DFT results

low-cristobalite SiO2(101) carrying 4.9 single (non-geminal) silanols per nm², reaction O-H* + Ru(EtCp)2 → O-Ru(EtCp)* + EtCpH (Ru(EtCp)2 = bis(ethylcyclopentadienyl)ruthenium) at a full inhibitor layer of (dimethylamino)trimethylsilane (bound by SiMe3(NMe2) + H* → SiC3H9* + C2H7N; 2.5 per nm²), less one molecule per cell,, in-plane cell area 1.63 nm², pressure of the gas 10 Pa by transition-state theory on ωB97M-V//r²SCAN+rVV10 (remark: not checked against measurements; from a constrained structure, not a true saddle; with estimated vibrations) → Arrhenius Ea of the reaction from the adsorbed state at 250 °C 2.74 eV, log10 of the first-order rate constant for reaction of the adsorbed species, in s⁻¹, at 250 °C -15.3, base-10 logarithm of the reverse rate coefficient in s⁻¹ at 250 °C 3.9, log10 of the reactive uptake coefficient at 250 °C -25.7